HSE06 run on orthorhombic germanium monoselenide, Sc at the Ge position (ScGe) (remark: this method missed its lab check) finished: q_max (stable charge states) = 1 e
r2SCAN with HSE06 band edges run on zirconium orthosilicate (space group I4_1/amd, no. 141), Fe at the Si position (FeSi) (remark: a further charge may be stable; this method missed its lab check) finished: q_max (stable charge states) = 2 e, lowest stable charge state q = -2 e
DD-RSH-CAM run on zinc-blende AlP (space group F-43m), interstitial K (remark: a lower state may be missing; this method missed its lab check) finished: q_max (stable charge states) = 1 e, lowest stable charge state q = 0.00 e
DD-RSH-CAM run on magnesium cadmium telluride Mg3CdTe4 (space group P-43m, no. 215), Sc at the Mg position (ScMg), an ordered alloy (remark: a further charge may be stable; this method missed its lab check) finished: q_max (stable charge states) = 1 e, lowest stable charge state q = 0.00 e